First-principles data

compound	symmetry	case	method	remark	binding energy to the dislocation (positive if they attract, Fermi level 0.49 eV above the valence band) [eV]	binding energy to the dislocation (positive if they attract, Fermi level 0.99 eV above the valence band) [eV]
indium monophosphide	F-43m	Li_i at the 30° P-core Shockley partial, Burgers vector 1/6⟨112⟩, line along ⟨110⟩, glide plane (111), core structure: glide set, with its core atoms paired along the line, one defect per 16.7 Å of line	r2SCAN	this method missed its lab check in Si; includes the potential of a charged line, which depends on the cell	-0.04	0.82